Simulation summary

Q: What does r²SCAN give for an O interstitial in NbB₂ (P6/mmm) (under 1 bar of O2, if no compound forms) (remark: not checked against measurements; the real crystal is probably full of vacancies, unlike this ideal one)?
A: The log₁₀ solubility of O (O/host atomic ratio) at 100 °C is -27.9, the log₁₀ solubility of O (O/host atomic ratio) at 400 °C is -17.6 and the log₁₀ solubility of O (O/host atomic ratio) at 800 °C is -12.8.

Task: estimate the PBEsol on rescaled r2SCAN geometries result for interstitial O in VC (Fm-3m) (O takes a site of C and pushes that atom out, under 1 bar each of H2O and H2, if no compound forms) (remark: not checked against measurements; run without spin, though r2SCAN would give the crystal moments).
Answer: log₁₀ solubility of O (O/host atomic ratio) at 100 °C -37.3, log₁₀ solubility of O (O/host atomic ratio) at 400 °C -21.2 and log₁₀ solubility of O (O/host atomic ratio) at 800 °C -13.6

Task: estimate the r²SCAN result for an O interstitial in MoP (P6̄m2) (under 1 bar of O2, if no compound forms) (remark: not checked against measurements).
Answer: log₁₀ solubility of O (O/host atomic ratio) at 100 °C -8.6, log₁₀ solubility of O (O/host atomic ratio) at 400 °C -7.0 and log₁₀ solubility of O (O/host atomic ratio) at 800 °C -6.2